Formula  Space group  System  Theory  Remark  Result
oxygen atom at a regular site near the amorphous HfO2/amorphous InGaZnO4 interface  -  2.8 Å into the amorphous InGaZnO4 from interface 2, total charge +1, reaction: O-H → H on another O, sought towards the channel's middle  HISS  one path at one site in one model; not checked against measurements  forward barrier 0.56 eV; reverse barrier 0.23 eV; reaction energy (final less initial state) 0.33 eV
diamond cubic Si  Fd-3m  Ir on Si's site, charge +1, no free-carrier scattering, 1e20 defects/cm³  r²SCAN + T-matrix and Boltzmann transport  this method missed its lab check on dopants that give free carriers  reduction of the lattice thermal conductivity at 300 K 65 %; added thermal resistivity at 300 K 11 m K/kW
loss of one H atom from adsorbed CH2CH(O)CHC to the Ir(111) surface, leaving CHCH(O)CHC* and H*  -  -  optB88-vdW//rev-vdW-DF2  the same calculation in rev-vdW-DF2 missed its lab check  activation barrier from the adsorbed reactant 0.86 eV
rutile TiO2  -  hydrogen interstitial, Δμi = 0 for all elements, relative to the elemental phases  r²SCAN with HSE06 band edges  not checked against measurements  formation energy with Fermi level in mid gap -0.98 eV; most stable charge with Fermi level in mid gap 1 e
SiO2 film on Si3N4  -  Si atom (bonded to 3 O at 1.62 to 1.64 Å and 1 Si at 2.35 Å; 1.3 Å from the defect's centre; 4.7 Å into the amorphous SiO2 from the interface) at an O vacancy (charge 0; 4.0 Å into the amorphous SiO2 from the interface) in a stack  r²SCAN ΔSCF on HSE06 geometries  atoms' shifts narrowly missed their lab check; one small model of the interface; the frozen core made Si's shifts 12% too large in test molecules  core-level Si 2p binding-energy shift (relative to the same atom without the defect) -0.64 eV
Ge adatom on bare TiN(100)  -  -  transition-state theory on rev-vdW-DF2 with r²SCAN+rVV10's prefactor  the same calculation in r2SCAN+rVV10 missed its lab check on barriers  rate per path of hopping in the easiest direction (25 °C) 1.3 s⁻¹; rate per path of hopping in the easiest direction (100 °C) 370 s⁻¹; rate per path of hopping in the easiest direction (250 °C) 230000 s⁻¹; rate per path of hopping in the easiest direction (400 °C) 8e+06 s⁻¹
a-HfO2 slab with 6.7 surface OH per nm²  -  reaction [C4H9S]* + HfCp2Me2 → Me* + [C4H9S]Hf(C5H5)2Me (HfCp2Me2 = bis(cyclopentadienyl)dimethylhafnium) at a full inhibitor layer of butanethiol (bound by BuSH + OH* → C4H9S* + H2O; 3.3 per nm²), less one molecule per cell,, in-plane cell area 1.19 nm², pressure of the gas 10 Pa  transition-state theory on optB88-vdW//r²SCAN+rVV10  not checked against measurements; an unconfirmed saddle; one patch of a glass that a learned potential made; with estimated vibrations  log10 of the net rate per site in s⁻¹, ignoring competing reactions (150 °C) -13.5; log10 of the net rate per site in s⁻¹, ignoring competing reactions (250 °C) -10.0; log10 of the net rate per site in s⁻¹, ignoring competing reactions (350 °C) -7.7
layered hexagonal (held flat) Al0.75Sc0.25N with Y on 16.7% of the cation sites  -  clamped to the wurtzite phase's (0001) plane at +3% biaxial strain, one quasi-random Al28Sc12Y8N48 cell  PBEsol  not checked against measurements  lattice constant a 3.459 Å; lattice constant c 4.478 Å